Calculated properties

We ran PBEsol on cubic Y₂Si₂O₇ [Fd3̄m] ([110] axis strained by +1%, remaining dimensions unchanged) (remark: doubtful) and found that its electron effective mass m* is 1.25 m_e.

When tetragonal InGaCs₂I₆ [P4/mmm] is calculated with MACE-MPA-0 (machine-learned potential), the bulk modulus B_0 is 14 GPa.

We ran PBEsol on monoclinic Mg₄Ba₂Si₃GeO₁₄ [Pm] and found that its theoretical VBM–CBM gap is 3.99 eV.

We ran MACE-MPA-0 (machine-learned potential) on orthorhombic VTi₃CN [Amm2] and found that its formation energy is -0.97 eV/atom.

When tetragonal CdCu₂SiSe₄ [I4̄2m] is calculated with HSE06 (remark: doubtful: it includes the strain energy of another functional's geometry), the formation energy is -0.53 eV/atom.

We ran HSE06 on rhombohedral AlBiO₃ [R3̄c] and found that its theoretical VBM–CBM gap is 3.61 eV.

We ran PBEsol on rhombohedral TaLaSn₂O₆ [R3̄] and found that its softest optical mode frequency at q = 0 (negative if unstable) is 36.59 1/cm.

We ran PBEsol on vacancy-ordered double perovskite Rb₂SeBr₆ (under 4 GPa) (remark: doubtful) and found that its orientationally averaged effective hole mass (harmonic average) is 0.764 m_e.

When B2 AlRh (under biaxial strain of +1% in the (110) plane) is calculated with AM05, the density of states within about 0.2 eV of the Fermi energy is 0.316 states/eV per atom and the mean Fermi speed is 5.181 10⁵ m/s.

We ran PBEsol on orthorhombic Cu₂U [Cmcm] and found that its total magnetic moment per atom is 0.81 μB per atom.

We ran PET-MAD-S 1.6 (machine-learned potential) on monoclinic In₂Sc₂P₃F₃ [C2] (uniaxial strain ε = +3% along [010]) and found that its cell volume per atom is 20.5 Å3/atom.

When cubic Cu₃CrTe₄ [P4̄3m] is calculated with MGGAC, the total magnetic moment per atom is 0.15 μB per atom.